Calculated properties

Formula, Case, Functional, Remark, Mean bond length ⟨r⟩ of the stretching bonds [Å]
OH-terminated amorphous SiO2 (4.1 OH nm⁻²), "band of the symmetric N-C stretch of CH3 bonded to N (one mode per cell) at the reacting site after the step O-H* + O-Hf(C5H5)(NMe2)2* → (O)2Hf(C5H5)(NMe2)* + HNMe2 (earlier: HfCp(NMe2)3 binds at O-H and loses NMe2 as HNMe2), 1.5 nm² surface cell", rev-vdW-DF2, "one small patch, and a learned potential made the glass; the product may have lower forms", 1.472